DFT results

When C replacing O, plus added H, near the interface of an amorphous Al₂O₃ layer on amorphous InGa₃Zn₂O₈ (at a depth of 1.0 Å in amorphous InGa₃Zn₂O₈ from interface 1) is calculated with TASK (remark: one site in one model; a metastable level in HSE06; the passivant doesn't stay bonded at the defect; includes a wider rearrangement of the stack; an unsure charge correction; its depth differs with its charge; the same calculation in HSE06 missed its lab check), the transition level above valence band of amorphous InGa3Zn2O8 (+3/+2) is 1.42 eV.
When W_Ga defect near the interface between amorphous HfO₂ and the amorphous InGa₃Zn₂O₈ beneath it (at a depth of 0.9 Å in amorphous InGa₃Zn₂O₈ from interface 2, 4-fold coordinated by O) is calculated with TASK (remark: one site in one model; one charge is only metastable; the glass itself may hold the carrier; a charge may be bound only by the small cell), the transition level above valence band of amorphous InGa3Zn2O8 (0/-1) is 3.53 eV.